Computed values

YScFe2CGe2 (Cm) by MACE-MPA-0 (machine-learned potential) -> lowest ω_opt(Γ) (< 0 if imaginary) 102.8 cm^-1
Fe2Rh6B (Fm-3m) by PET-OMat-S (machine-learned potential) -> lowest ω_opt(Γ) (< 0 if imaginary) 58.28 cm^-1